DFT results

Sc3SiC [Pm-3m, cubic], As-on-Si substitution, sublattice concentration 1/7 by DFT (PBEsol) -> ΔE_sub -0.45 eV